DFT results

## Cr2TiTe2Se2 (#8)
r²SCAN results
density of states N(E) averaged over approximately E_F ± 0.2 eV: 0.295 states/eV per atom
electron spin polarization in an energy window around E_F: 50.51 %
maximum atom-resolved spin moment: 3.219 μ_B

## Na3InCl6 (R3)
MS1 results
calculated E_g^dir: 4.459 eV